Computed values

At the vdW-DF2 level, TaCl₅ adsorbed on the clean Pd(111) surface (adsorbed without dissociation, 0.95/nm²) shows a d_min(Ta_ads-Pd_surf) of 2.74 angstrom.